Calculated properties

SSiSr$_3$ (space group Imma) was studied in DFT (r2SCAN), where its volume equals 34.3 Å³ per atom.

Within hybrid DFT (HSE06), a neutral Ga vacancy (site 3 of 4) in Ga2AlPSb2 (space group P1) (36-atom cell, from the pure elements) (remark: doubtful: it includes the strain energy of another functional's geometry) is found to have a formation energy of 3.22 eV.

The (001) surface plane of wolframite-type magnesium molybdate (9.8 Å thick film) was studied in DFT (r2SCAN), where its surface energy equals 0.94 J/m².

Neutral $\mathrm{V_{I}}$ (3-fold site) in vacancy-ordered double perovskite rubidium hexaiodotellurate(IV) (space group P4/mnc) (36-atom cell, chemical potentials of the pure elements) was studied in hybrid DFT (HSE06), where its formation energy equals 0.94 eV.

Within DFT-PBEsol, the (11$\bar{2}$0) surface plane of Ni$_3$Ru$_5$ (space group P$\bar{6}$m2) (6.6 Å thick film) is found to have a density of states within about 0.2 eV of the Fermi level of 1.614 states/eV per atom.

Neutral $\mathrm{V_{N}}$ in cobalt cyanamide (space group P6$_3$/mmc) (32 atoms/cell) was studied in hybrid DFT (HSE06) (remark: doubtful), where its net spin moment of the cell equals 9 μB and its largest spin moment on one atom equals 2.224 μB.

The (100) surface plane of Ir$_4$Ni$_5$ (space group I4/mmm) (7.8 Å thick film) was studied in r2SCAN+rVV10, where its density of states within about 0.2 eV of the Fermi level equals 1.160 states/eV per atom, its spin polarisation near the Fermi level equals -21.14 % and its largest spin moment on one atom equals 0.997 μB.

The (11$\bar{2}$0) surface plane of Al$_2$GaN$_2$P (space group P3m1) (8.3 Å thick film) was studied in HISS, where its electron affinity equals 3.55 eV.

AgBiNi$_6$ (space group P4/mmm) was studied in PET-OMat-S (machine-learned potential), where its elastic constant C44 equals 67.67 GPa, its highest zone-centre vibration of the computed cell equals 239.7 cm⁻¹, its Poisson's ratio (Hill average) equals 0.349, its longitudinal speed of sound in a polycrystal equals 4.586 km/s, its transverse speed of sound in a polycrystal equals 2.208 km/s and its elastic Debye temperature equals 313.1 K.

A (110) film of Pd4AuCu (about 12 Å thick) was studied in DFT (r2SCAN), where its density of states within about 0.2 eV of the Fermi level equals 1.212 states/eV per atom.

The (010) surface plane of Au$_3$Sb$_2$ (space group Ibam) (5.7 Å thick film) was studied in DFT (LDA) (remark: doubtful: it includes the strain energy of another functional's geometry), where its surface energy equals 0.90 J/m².

Within DFT-PBEsol, the (100) surface plane of Ba$_2$FeO$_6$Sr (space group I4/m) (5.9 Å thick film) is found to have a mean distance to the nearest neighbour of 2.023 Å, a distance between the film's outermost nuclei of 4.690 Å and a shortest distance between two atoms of 1.672 Å.

Within DFT (r2SCAN), $\mathrm{Sn_{Ta}}$ (site 2 of 2) in C$_6$Ta$_3$Ti$_2$V (space group P$\bar{1}$) (on 1 of 6 sublattice sites) is found to have a lattice constant a of 3.113 Å, a lattice constant b of 5.377 Å, a lattice constant c of 8.207 Å, a mean distance from the doped site to its 6 nearest neighbours of 2.243 Å and a change in volume per atom of 1.464 %.

V4AuCuC2 (space group P-6m2) was studied in GAM (remark: doubtful: it includes the strain energy of another functional's geometry), where its formation energy equals 0.01 eV per atom.

A neutral Ge-on-Si antisite (site 1 of 5) in Sn2Si5Ge7 (space group P1) (28-atom cell) was studied in DFT (r2SCAN), where its computed widest gap near the Fermi level equals 0.542 eV and its computed gap between filled and empty levels equals 0.542 eV.

The (10$\bar{1}$0) surface plane of GeNb$_3$Si$_2$Ti$_3$ (space group P$\bar{6}$2m) (5.9 Å thick film) was studied in rev-vdW-DF2, where its density of states within about 0.2 eV of the Fermi level equals 1.271 states/eV per atom.